Calculated properties

When rubidium scandium chloride (RbSc2Cl7) (Cmmm) (-1.5% biaxial strain parallel to (001)) is calculated with DFT (LDA), the theoretical lowest direct bandgap is 2.317 eV.

We ran r2SCAN+D3(BJ)-ATM+SOC on orthorhombic perovskite O3SrZr (Pnma) (-1% biaxial strain parallel to (001)) and found that its theoretical lowest direct bandgap is 4.337 eV.